Calculated properties

Calculations on an MFM capacitor at V = 0 (film: Pca21 Hf0.5Zr0.5O2 (001), both electrodes: IrO2 (100) with O termination) (8 cation planes thick, ordered alloy, rutile IrO2 strained to fit the film, abrupt single-domain model, polarization counted from cubic fluorite, with 1/2 O added for each outermost cation at its top interface, polarized toward the top interface, at the interface that the polarization points away from) with r²SCAN+rVV10 (remark: not checked against measurements; an electrode reconstructed) yield an areal density of contacts between oxygen in the film and iridium in the electrode of 7.6 per nm², a minimum O(film)–Ir(electrode) interatomic distance d_min of 1.84 angstrom, a ⟨d⟩ of O(film)–Ir(electrode) contacts of 1.91 angstrom, an areal density of contacts between zirconium in the film and oxygen in the electrode of 3.8 per nm², a minimum Zr(film)–O(electrode) interatomic distance d_min of 2.20 angstrom and a ⟨d⟩ of Zr(film)–O(electrode) contacts of 2.27 angstrom.